Simulation summary

r2SCAN + one-dimensional multiphonon theory with HSE06 coupling run on 4H-SiC, Rh_{Si}, on the hexagonal site of Si, net spin 1 μB at charge 0 and 2 μB at charge -1 (remark: from an extrapolated curve; other routes probably dominate; such values missed their lab check badly, and real capture can be far faster) finished: direct MPE electron capture cross section at 300 K (initial charge 0) = 1.3e-16 cm², hole-capture cross section of the -1 charge state at 300 K, direct multiphonon process = 2.3e-23 cm²
HISS + one-dimensional multiphonon theory with HSE06 coupling run on baddeleyite-type HfO2, Ru_{Hf}, net spin 2 μB at charge 0 and 1 μB at charge -1 (remark: the host also self-traps holes; from an extrapolated curve; other routes probably dominate; such values missed their lab check badly, and real capture can be far faster) finished: hole-capture cross section of the -1 charge state at 300 K, direct multiphonon process = 7.2e-24 cm²
DD-r2SCAN + one-dimensional multiphonon theory with HSE06 coupling run on wurtzite GaN, Sn_{Ga}–V_{Ga}, net spin 1 μB at charge -1 and 0 μB at charge -2 (remark: such values missed their lab check badly, and real capture can be far faster) finished: direct MPE electron capture cross section at 300 K (initial charge -1) = 4.1e-21 cm²
HISS + one-dimensional multiphonon theory with HSE06 coupling run on InGaZnO4 [P2/m], Ag_{Ga}, with its cations ordered, net spin 1 μB at charge -1 and 0 μB at charge -2 (remark: depends on where the coupling is taken; such values missed their lab check badly, and real capture can be far faster) finished: direct MPE electron capture cross section at 300 K (initial charge -1) = 5.5e-17 cm²
HSE06 + one-dimensional multiphonon theory run on β-Si3N4 [P63/m], Se_{N}, on the N site with 3 Si neighbours at a mean 1.74 Å, net spin 0 μB at charge -1 and 1 μB at charge -2, in a metastable form at charge -1 (remark: it has rearranged away from the named sites; one charge is never the lowest (negative U); from an extrapolated curve; such values missed their lab check badly, and real capture can be far faster) finished: direct MPE electron capture cross section at 300 K (initial charge -1) = 1.6e-17 cm², direct MPE electron capture cross section at 150 K (initial charge -1) = 2e-18 cm², direct MPE electron capture cross section at 450 K (initial charge -1) = 4.1e-17 cm², direct multiphonon rate coefficient for electron capture at T = 300 K into the defect with initial charge q = -1 = 2.2e-10 cm³/s, local Arrhenius activation energy of the electron-capture cross-section σ_n at about 300 K, trap charge -1 before capture = 0.07 eV